We ran ωB97X-D3(BJ) on gaseous SbCl2(OtBu) (name: (tert-butoxo)dichloroantimony) and found that its charge on the Sb atom from Hirshfeld population analysis (HPA) is 0.54 e, its charge on each chlorine atom by Hirshfeld partitioning is -0.19 e and its sum of Hirshfeld atomic charges over the tert-butoxido ligand is -0.17 e.